Calculated properties

Task: estimate the transition-state theory on rev-vdW-DF2//r²SCAN+rVV10 (no better than guessing on published processes) result for the initial uptake of (cyclopentadienyl)tris(dimethylamido)hafnium after the inhibitor iodoethane (100 Pa; a layer with a one-molecule gap in each cell wherever it stays) on clean Cu(111) vs. amorphous HfO$_2$ with 6.7 OH/nm² (at 10 Pa precursor) (remark: this method missed its lab check on sticking probabilities; first steps on ideal surfaces, not a film's selectivity; one patch of a glass that a learned potential made; this approach missed its lab check on selectivity).
Answer: log10 of the uptake rate on Cu(111) over that on HfO2 (150 °C) -1.6, log10 of the uptake rate on Cu(111) over that on HfO2 (250 °C) -2.5 and log10 of the uptake rate on Cu(111) over that on HfO2 (350 °C) -2.8